Computed values

r2SCAN+rVV10 gives the reaction Sn-O + H2O → Sn-OH + H-O of one molecule with one Sn-O bond in amorphous ZnSnO3 network (at one 2.02 Å bond picked for a low transition state, with the attacked Sn bonded to 5 O, and the leaving O to 1 Zn and 2 Sn at angles of 117° and 141° to the bond, in the product) (remark: a learned potential made the glass; other bonds change too) a distance from the attacked Sn to the leaving O of 3.26 Å, a distance from the attacked Sn to the molecule's O of 2.21 Å, a distance from the molecule's O to the transferred H of 1.55 Å and a distance from the leaving O to the transferred H of 0.99 Å.